[r2SCAN on r2SCAN+rVV10 geometries] adsorbate-free Ta (110) facet, surface Ta atom (bonded to H and 10 Ta, and to B of the adsorbate; 0.1 Å above the adsorbate-free surface's top heavy atom; one of 3 alike) beside the adsorbed product of the step BH3 → BH2* + H*, coverage 0.81 per nm² (remark: the product may have lower forms): net Bader charge of the tantalum atom in the ground state = 0.29 e, final-state Bader charge of Ta, including the core-hole charge = -0.45 e, highest minus lowest initial-state Ta 4f7/2 core-level shift (CLS) among like atoms = 0.34 eV
[r2SCAN on r2SCAN+rVV10 geometries] amorphous Al₂O₃ with a surface OH density of 7.2 nm⁻², Ta atom (bonded to 5 N, and to O of the surface) of intact adsorbed Ta(NMe2)5, coverage 0.45 per nm² (remark: one small patch, and a learned potential made the glass; the surface is metastable, as it has a lower form; partly dissociated, with a bond stretched by over 18%; at best metastable, as a reacted form is lower; a bond of the surface opens): net Bader charge of the tantalum atom in the ground state = 2.65 e, final-state Bader charge of Ta, including the core-hole charge = 2.36 e, change in adsorbate Bader electron population from the ground state to the core-hole state (overestimates electron transfer) = 0.15
[r²SCAN] one Ta interstitial in carbon-doped oxide (SiCOH) with one in four bridges being CH₂, charge +1, mean over cells' lowest sites (remark: the glass is a bond-switching model): Q_B(Ta) = 2.20 e, total spin moment M_tot = 0.0 Bohr magnetons
[r²SCAN] Ni2Si (space group Pnma), Ta migration by the vacancy mechanism, on Ni's site, paired with a vacancy of Ni, axes b < a < c: q_Bader(Ta) at the transition state = 1.09 e, Ta magnetic moment at the saddle point = 0 Bohr magnetons, transition-state relaxation volume = 9.3 Å3, minimum Ta-Si distance at the transition state = 2.48 Å, minimum Ta-Ni distance at the transition state = 2.53 Å